With r²SCAN+rVV10, we obtain for CaEuAu₂Bi₂ (P3m1) a Fermi-level density of states of 0.070 per eV per atom.

Calculations on FeIr₄Zn₂Ge (P4/mmm) with r²SCAN yield a bulk modulus B0 of 249 GPa.

With r²SCAN, we obtain for Ca₂Pt₅InAl₂ (P4/mbm) a partial DOS of Ca 3d states at EF per eV and Ca atom of 0.23, a partial DOS of Pt 5d states at EF per eV and Pt atom of 0.22, a partial DOS of In 5s states at EF per eV and In atom of 0.088, a partial DOS of In 5p states at EF per eV and In atom of 0.30 and a partial DOS of Al 3p states at EF per eV and Al atom of 0.24.

Calculations on LaIrAl2 (Cmcm) with r²SCAN yield a formation energy from the elements of -0.87 eV per atom.

Calculations on BiMnRhO₆ (P4₂nm) with r²SCAN+U yield an occupation n_4d per Rh atom of 7.0, a normalized first moment of the occupied Rh 4d projected density of states about EF of -3.06 eV, an occupation n_2p per O atom of 4.9 and a normalized first moment of the occupied O 2p projected density of states about EF of -3.97 eV.

With r²SCAN+U, we obtain for ScWF₆ (R3̄) an energy above the hull (EAH) of 0.0 meV/atom and a ρ_calc of 4.74 g/cm³.

Calculations on Ba₂AgRhO₆ (I4/m) with r²SCAN yield a principal EFG component Vzz at the Ag site of -7.36 ×10²¹ V/m², a quadrupole asymmetry parameter for silver of 0.00, a principal EFG component Vzz at the Ba site of -7.84 ×10²¹ V/m², a quadrupole asymmetry parameter for barium of 0.00, a magnitude of the Ba quadrupole coupling constant of 44.7 MHz and a highest nuclear quadrupole resonance frequency of barium of 22.4 MHz.

Calculations on Ca₃GaSb₃ (Pnma) with r²SCAN+rVV10 yield a principal EFG component Vzz at the Ga site of -0.90 ×10²¹ V/m², a quadrupole asymmetry parameter for gallium of 0.81, a magnitude of the Ga quadrupole coupling constant of 3.74 MHz and a highest nuclear quadrupole resonance frequency of gallium of 2.06 MHz.